compound  method  remark  adsorption energy difference between the foot of the step and the terrace (step minus terrace, negative if the step is favored) [eV]
a single Cu adatom at an A step (with a square microfacet), with Co in every second site of its edge, of Cu(111)  RPBE  the added element's arrangement is assumed  -0.551
a single Ru adatom at a close-packed step of Ir(100)  GGA-PBEsol  functionals disagree on its spin  -0.438